First-principles data

| compound | space group | system | theory | remark | result |
|---|---|---|---|---|---|
| wurtzite Si0.5Ge0.5 | #186 | - | PBE | doubtful | mean electron mass 0.13 m_e |
| MgGeSb2 | #33 | (001) in-plane biaxial strain of +0.5% | PBEsol | - | longest distance from Ge to its first shell of neighbours 2.661 Å; strain normal to the (001) plane -0.352 % |
| WMo3Te8 | Pm | +2% uniaxial strain along [010] | r2SCAN+rVV10 | - | calculated band gap 0.00 eV |
| CuGaO2 | #36 | (001) in-plane biaxial strain of -1.5% | rev-vdW-DF2 | - | longest distance from O to its first shell of neighbours 2.149 Å; strain normal to the (001) plane 2.211 % |